| compound | symmetry | theory | result |
|---|---|---|---|
| Y₅AuSe₄ | I4/m, #87 | r2SCAN+rVV10 | volume per atom 24.2 A^3/atom |
| chalcopyrite BeSnP₂ | - | PBEsol, with HSE06's band energies | ρ_acoustic/ρ_total for holes, to the nearest 5% 10 %; momentum relaxation time τ_m for holes 100 fs; c-axis hole mobility (tetragonal, trigonal or hexagonal crystal) 380 cm2/V·s; μ_p along the axis of maximum hole mobility, from full matrix elements 460 cm2/V·s; absolute value of the Seebeck coefficient S at p = 10¹⁸ cm⁻³ (p-type, same model) 380 μV K⁻¹; hole DOS effective mass from the HSE06 band structure 0.46 m_0 |